First-principles data

compound	space group	case	theory	remark	result
orthorhombic CsKSe$_{3}$	Cmc2$_{1}$	-	GGA-PBE	-	conduction-band effective mass 0.58 m_e
monoclinic Sn$_{2}$SiGe$_{3}$	Cm	(010) surface plane, 6.3 Å slab, dangling bonds saturated with H	GGA-PBEsol	-	surface energy referenced to the bulk and molecular H$_{2}$ 0.354 J m-2
tetragonal NaMgAs	P4/nmm	neutral vacancy on the Mg sublattice, 48-atom supercell	LDA	-	calculated width of the largest electronic gap close to E$_{F}$ 0.870 eV; calculated E$_{LUMO}$ − E$_{HOMO}$ 0.000 eV
orthorhombic WP$_{2}$	-	(010) surface plane, t$_{film}$ = 5.5 Å	LDA	-	mean NN distance 2.293 Å; film thickness measured between the outermost atomic centers 4.556 Å; minimum nearest-neighbour distance 2.215 Å
orthorhombic CoNiAl$_{2}$	Pmm2	-	PET-OMat-S (machine-learned potential)	-	B$_{0}$ 143 GPa
half-Heusler LiMgBi	F-43m	neutral vacancy on the Bi sublattice, 24-atom supercell	GGA-PBEsol	doubtful	net spin magnetization integrated over the cell 0.105 Bohr magnetons; maximum spin magnetic moment on a single atom 0.005 Bohr magnetons
hexagonal ZrSiC$_{2}$	P6$_{3}$mc	(11-20) surface plane, t$_{film}$ = 6.7 Å	GGA-PBEsol	-	calculated direct band gap 0.852 eV
Hf3ZrN4	Pm-3m	C substituting for N (next to 6 Hf), 12.5% C	GGA-PBEsol	-	average DOS within approximately ±0.4 eV of the Fermi level 0.299 states/eV per atom